First-principles data

When a (010)-oriented film of Rh2Ti (about 12 Å thick, with Mn for the outermost Ti) is calculated with HSE03, the work function is 4.79 eV. We ran DFT (r2SCAN) on a (001)-oriented Rh2Si surface in Pnma (11.1 Å film) and found that its computed band gap is 0.00 eV.